Computed values

ωB97M-V/SMD//B3LYP-D4 run on reaction of NH2OH, via its O atom, with the In2O3 cluster model In(OH)2(H2O)-OIn(OH)2(H2O) that breaks the In–O bond in aqueous solution, 3 additional explicit waters, etchant concentration 1 mol L⁻¹, via initial coordination of the entering ligand to the metal, not the lowest route located (remark: this method missed its lab check; the metal has fewer neighbors than in many solids, so may react far more easily than its film; the metal may hold too few waters; ωB97M-V's barriers on metals are below measured ones; forms with a further bridge, which can be much lower, were left out) finished: overall free-energy barrier ΔG‡ (25 °C, largest climb from the reactants or any earlier minimum) = 52.6 kJ/mol
DLPNO-CCSD(T)/CBS//B3LYP-D4 plus ωB97M-V/SMD solvation run on reaction of HF with SiH3–GeH3 (model compound for SiGe) that cleaves the Si–Ge linkage in aqueous solution, with 3 extra explicit water molecules and 1 M etchant, via an associative route other than the lowest route identified (remark: this method missed its lab check; rough, as a constrained structure stands in for a saddle; ωB97M-V's barriers for Ge and SiGe are far above those from measured etch rates) finished: overall free-energy barrier ΔG‡ (25 °C, largest climb from the reactants or any earlier minimum) = 98.4 kJ/mol
ωB97M-V/C-PCM//B3LYP-D4 run on the aqueous cleavage of the Si-H bond of Si(SiH3)3-H (a cluster model of silicon) by NH3, 3 further explicit waters, etchant at 1 mol/L, direct path with no adduct (remark: this method missed its lab check) finished: overall free-energy barrier ΔG‡ (25 °C, largest climb from the reactants or any earlier minimum) = 172.4 kJ/mol, log10 of the pseudo-first-order Eyring rate constant per bond in s⁻¹ at 25 °C and 1 mol/L etchant = -17.4
PBE0-D3(BJ)/SMD//B3LYP-D4 run on aqueous cleavage of the Ge-Ge bond of GeH2(GeH3)-GeH3 (a cluster model of germanium) by HO2⁻ (keeping its O-O bond), microsolvated by 3 additional H2O, c(etchant) = 1 mol/L, direct path without an adduct (remark: this method missed its lab check; ωB97M-V's barriers for Ge and SiGe are far above those from measured etch rates) finished: overall free-energy barrier ΔG‡ (25 °C, largest climb from the reactants or any earlier minimum) = 106.1 kJ/mol, log10 of the pseudo-first-order Eyring rate constant per bond in s⁻¹ at 25 °C and 1 mol/L etchant = -5.8
LC-ωPBE-D3(BJ)/SMD//B3LYP-D4 run on aqueous SiCl(OH)2-Cl + HF reaction (Si-Cl cleavage), 3 added explicit waters, c(etchant) = 1 mol/L, along the associative path (remark: this method missed its lab check) finished: overall free-energy barrier ΔG‡ (25 °C, largest climb from the reactants or any earlier minimum) = 46.9 kJ/mol, log10 of the pseudo-first-order Eyring rate constant per bond in s⁻¹ at 25 °C and 1 mol/L etchant = 4.6
ωB97M-V/C-PCM//B3LYP-D4 run on the aqueous cleavage of the Hf-O bond of Hf(OH)3-OHf(OH)3 (a cluster model of HfO2) by HO2⁻ (keeping its O-O bond), 3 further explicit waters, etchant at 1 mol/L, a path on which the metal first binds the new group (remark: this method missed its lab check; the metal has fewer neighbors than in many solids, so may react far more easily than its film; the metal may hold too few waters; ωB97M-V's barriers on metals are below measured ones; forms with a further bridge, which can be much lower, were left out) finished: overall free-energy barrier ΔG‡ (25 °C, largest climb from the reactants or any earlier minimum) = 67.1 kJ/mol, log10 of the pseudo-first-order Eyring rate constant per bond in s⁻¹ at 25 °C and 1 mol/L etchant = 1.0
r2SCAN-D4/SMD//B3LYP-D4 run on reaction of HF2⁻(aq) with the low-k SiOCH model cluster Si(OSiH3)2(CH3)-OSiH3 that cleaves the Si–O bond, 3 added explicit waters, c(etchant) = 1 mol/L, along the associative path (remark: this method missed its lab check) finished: overall free-energy barrier ΔG‡ (25 °C, largest climb from the reactants or any earlier minimum) = 61.3 kJ/mol, log10 of the pseudo-first-order Eyring rate constant per bond in s⁻¹ at 25 °C and 1 mol/L etchant = 2.1
ωB97M-V/SMD//B3LYP-D4 run on low-k OSG hydrolysis in water with NH3 assisting (cluster SiF3-CH3, Si-C bond broken), 3 added explicit waters, c(etchant) = 1 mol/L, along the associative path (remark: this method missed its lab check) finished: overall free-energy barrier ΔG‡ (25 °C, largest climb from the reactants or any earlier minimum) = 144.0 kJ/mol, log10 of the pseudo-first-order Eyring rate constant per bond in s⁻¹ at 25 °C and 1 mol/L etchant = -12.4, log10 of the bimolecular Eyring rate constant per bond (L mol⁻¹ s⁻¹, 25 °C, dilute limit) = -10.2
r2SCAN-D4/SMD//B3LYP-D4 run on rupture of the Si–N linkage of Si(OH)3–N(SiH3)2 (a molecular model of silicon nitride) by H3PO4 and H3O⁺ acting together in water, 3 additional explicit water molecules, 1 M preassociated etchant, associative pathway (remark: this method missed its lab check; ωB97M-V's Si-N barriers are far below those from measured etch rates) finished: overall free-energy barrier ΔG‡ (25 °C, largest climb from the reactants or any earlier minimum) = 52.1 kJ/mol, log10 of the reaction rate per bond in 1/s from the Eyring equation at 25 °C with the preassociated etchant complex at 1 M = 3.7
r2SCAN-D4/SMD//B3LYP-D4 run on reaction of H3PO4 with SiF3–OSi(OH)3 (model compound for SiO2) that cleaves the Si–O linkage in aqueous solution, 3 added explicit waters, c(etchant) = 1 mol/L, along the associative path (remark: this method missed its lab check) finished: overall free-energy barrier ΔG‡ (25 °C, largest climb from the reactants or any earlier minimum) = 34.1 kJ/mol, log10 of the pseudo-first-order Eyring rate constant per bond in s⁻¹ at 25 °C and 1 mol/L etchant = 6.8
ωB97M-V/SMD//B3LYP-D4 run on the aqueous cleavage of the Si-Cl bond of SiH3-Cl by HF2⁻, 3 further explicit waters, etchant at 1 mol/L, an alternative to the lowest path found, associative path (remark: this method missed its lab check; rough, as a constrained structure stands in for a saddle) finished: overall free-energy barrier ΔG‡ (25 °C, largest climb from the reactants or any earlier minimum) = 28.0 kJ/mol
PBE0-D3(BJ)/SMD//B3LYP-D4 run on aqueous cleavage of the Hf-O bond of Hf(OH)3-OTi(OH)3 (a cluster model of doped or mixed HfO2) by HCl, 3 extra explicit H2O, [preassociated etchant] = 1 M, via initial coordination of the entering group to the metal (remark: this method missed its lab check; the metal has fewer neighbors than in many solids, so may react far more easily than its film; the metal may hold too few waters; ωB97M-V's barriers on metals are below measured ones; forms with a further bridge, which can be much lower, were left out) finished: overall free-energy barrier ΔG‡ (25 °C, largest climb from the reactants or any earlier minimum) = 72.6 kJ/mol, log10 of the reaction rate per bond in 1/s from the Eyring equation at 25 °C with the preassociated etchant complex at 1 M = 0.1
ωB97M-V/C-PCM//B3LYP-D4 run on aqueous cleavage of the B-O bond of B(OH)2-OSi(OH)3 (a cluster model of borosilicate glass) by OH⁻ with N(CH3)4⁺, 3 additional explicit water molecules, 1 M preassociated etchant, associative pathway (remark: this method missed its lab check) finished: overall free-energy barrier ΔG‡ (25 °C, largest climb from the reactants or any earlier minimum) = 45.0 kJ/mol, log10 of the reaction rate per bond in 1/s from the Eyring equation at 25 °C with the preassociated etchant complex at 1 M = 4.9
ωB97M-V/SMD//B3LYP-D4 run on Si–Si bond cleavage by HF in water at the (100)-like SiHF-Si edge site of the H-terminated Si10 cage cluster, with 3 extra explicit water molecules and 1 M etchant, via an associative route other than the lowest route identified (remark: this method missed its lab check) finished: overall free-energy barrier ΔG‡ (25 °C, largest climb from the reactants or any earlier minimum) = 79.9 kJ/mol
r2SCAN-D4/SMD//B3LYP-D4 run on Ge–O bond-breaking reaction between the F⁻ ion and Ge(OH)3-OH under aqueous conditions, with 3 extra explicit water molecules and 1 M etchant, via an associative route other than the lowest route identified (remark: this method missed its lab check) finished: overall free-energy barrier ΔG‡ (25 °C, largest climb from the reactants or any earlier minimum) = 55.1 kJ/mol
PBE0-D3(BJ)/SMD//B3LYP-D4 run on aqueous cleavage of the Ge-Ge bond of GeH3-GeH3 (a cluster model of germanium) by F⁻, microsolvated by 3 additional H2O, c(etchant) = 1 mol/L, direct path without an adduct (remark: this method missed its lab check; ωB97M-V's barriers for Ge and SiGe are far above those from measured etch rates) finished: overall free-energy barrier ΔG‡ (25 °C, largest climb from the reactants or any earlier minimum) = 152.5 kJ/mol, log10 of the pseudo-first-order Eyring rate constant per bond in s⁻¹ at 25 °C and 1 mol/L etchant = -13.9